DFT results

| formula | symmetry | case | method | remark | result | measured |
|---|---|---|---|---|---|---|
| orthorhombic VSi | Pnma, #62 | - | DFT-PBEsol | doubtful: it includes the strain energy of another functional's geometry | ΔE (vs. Cmmm phase) -78.91 meV per atom | - |
| monoclinic Lu2Mn12P7 | Pm, #6 | - | DFT-PBE | - | total magnetic moment per atom 0.23 μB/atom | - |
| hafnium nickel tin half-Heusler | - | - | DFT-PBE | - | effective mass of electrons 0.52 m_e | - |
| trigonal Ta2CrV2N5 | P3m1, #156 | uniaxially strained by -0.5% along [0001] | DFT-PBEsol | - | lattice parameter a 2.817 angstrom; lattice parameter c 13.44 angstrom; crystal density 10.53 g/cc; mean distance to the closest neighbouring atom 2.086 angstrom; shortest N–neighbor distance in the first coordination shell 2.047 angstrom; distance from N to its farthest first-shell neighbor 2.184 angstrom | - |
| theta-aluminum oxide | - | - | HSE06@PBE | - | computed electronic band gap 6.71 eV | band gap 7.4 eV (θ) |
| YSc2InN4 | P2/m | +0.5% uniaxial strain along [001] | DFT-PBEsol | - | effective mass of electrons 0.28 m_e | - |
| SnSi3Ge4 | P3m1 | - | optB88-vdW | - | computed electronic band gap 0.00 eV | - |
| monoclinic Li6Hf2S7 | C2/c, #15 | - | DFT-PBE | - | effective mass of electrons 0.87 m_e | - |
| rhombohedral Cu2SnWO6 | R-3, #148 | - | PET-OMat-S (machine-learned potential) | - | volume per atom 11.4 Å³/atom | - |
| hexagonal TaCrN2 | P-6m2, #187 | - | DFT-PBEsol | - | density of electronic states g(E) within roughly 0.2 eV on either side of the Fermi level 0.601 states/eV per atom; mean Fermi speed 2.128 10⁵ m/s; spin polarisation near the Fermi level 61.45 %; largest local magnetic moment (spin contribution) 0.674 μ_B | - |
| FeNiHf2O6 | R3 | +4.5% biaxial strain in the (0001) plane | DFT-PBEsol | - | lattice parameter a 5.544 angstrom; lattice parameter c 13.18 angstrom; crystal density 8.057 g/cc; mean distance to the closest neighbouring atom 2.087 angstrom; shortest Ni–neighbor distance in the first coordination shell 2.159 angstrom; distance from Ni to its farthest first-shell neighbor 2.166 angstrom | - |
| zinc-blende aluminum phosphide | - | (001)-plane biaxial strain: +1% | GFN1-xTB (tight binding) | - | volume per atom 21.7 Å³/atom | - |
| orthorhombic InGa3Sb3As | Amm2, #38 | - | MACE-MPA-0 (machine-learned potential) | - | wavenumber of the lowest-lying optical phonon at the Brillouin zone centre (negative if imaginary) 37.91 cm-1 | - |
| hexagonal ZnSnSe2 | P-6m2, #187 | - | rev-vdW-DF2 | - | crystal density 4.593 g/cc; mean distance to the closest neighbouring atom 2.575 angstrom; lattice parameter a 4.015 angstrom; lattice parameter c 17.72 angstrom; average distance from the Se site to its first coordination shell 2.610 angstrom | - |
| zinc-blende indium phosphide | - | (001) in-plane biaxial strain of +1%, no out-of-plane cell relaxation | GLLB-SC | - | computed Eg^dir 0.980 eV | unstrained InP (F-43m): band gap 1.35 eV (300 K) |
| cubic Sr2TiSnO6 | Fm-3m, #225 | (001)-plane biaxial strain: +2% | SevenNet-l3i5 (machine-learned potential) | - | volume per atom 13.4 Å³/atom | - |
| tetragonal BaNiSnTe4 | I-4, #82 | - | DFT-PBE | - | crystal density 6.117 g/cc; mean distance to the closest neighbouring atom 2.750 angstrom; lattice parameter a 9.086 angstrom; lattice parameter c 5.426 angstrom; average of the 4 shortest interatomic distances from the Ni site 2.562 angstrom | - |
| hexagonal FeNbTe2Se2 | P-6m2, #187 | - | rVV10 | - | volume per atom 23.9 Å³/atom | - |
| hexagonal VMoN2 | P6_3/mmc, #194 | - | MACE-MPA-0 (machine-learned potential) | - | volume per atom 9.4 Å³/atom | - |
| rock-salt cesium iodide | - | (001)-plane biaxial strain: +3% | PBE+D3(BJ) | - | computed Eg^dir 3.796 eV | unstrained CsI (Pm-3m): band gap 6.0 eV |
| monoclinic CaSnF4 | P2_1, #4 | - | DFT-PBE | - | formation energy from the elements -3.02 eV per atom | - |
| Fe3RhN | Pm-3m | +1.6% biaxial strain in the (111) plane, other dimensions held | DFT-r2SCAN | doubtful | strain-induced change in total energy 6.136 meV per atom; mean biaxial stress (tension positive) 5.076 GPa | - |
| Hf2Si3C5 | P3m1 | - | GLLB-SC | - | computed electronic band gap 2.21 eV | - |
| rhombohedral Li2TaNbO6 | R-3, #148 | - | mBJ | - | effective mass of electrons 0.80 m_e | - |
| Cd7S4Se3 | R3m | - | PET-MAD-S 1.6+D3(BJ) (machine-learned potential) | without LO-TO splitting | highest phonon wavenumber at q = 0 (without LO–TO splitting) 298 cm-1 | - |
| monoclinic Sn3GeO8 | P2, #3 | - | PBEsol+U | doubtful | reciprocal of the direction-averaged inverse hole effective mass 2.393 m_e | - |
| tetragonal SnSi3 | P-4m2, #115 | - | GW (G₀W₀@LDA) | - | computed Eg^dir 0.818 eV | - |
| CaZnSn2 | P4/mmm | - | DFT-PBE | - | formation energy from the elements -0.31 eV per atom | - |
| tetragonal Mn2FeNi | P4/mmm, #123 | (100) in-plane biaxial strain of +1.5%, no out-of-plane cell relaxation | DFT-PBEsol | doubtful | density of electronic states g(E) within roughly 0.2 eV on either side of the Fermi level 1.438 states/eV per atom; mean Fermi speed 2.547 10⁵ m/s; strain-induced change in total energy 9.091 meV per atom; mean biaxial stress (tension positive) 9.249 GPa | - |
| wurtzite AlN | P63mc | +2% biaxial strain in the (0001) plane | DFT-r2SCAN | - | wavenumber of the lowest-lying optical phonon at the Brillouin zone centre (negative if imaginary) 255.9 cm-1; average high-frequency dielectric constant 4.250 | unstrained AlN (P63mc): electronic permittivity 4.6 |
| tetragonal ScH2F | P4/mmm, #123 | - | DFT-PBE | - | bulk modulus 55 GPa | - |
| orthorhombic Lu2Mn2Ge3Si | Immm, #71 | - | DFT-PBE | - | formation energy from the elements -0.38 eV per atom | - |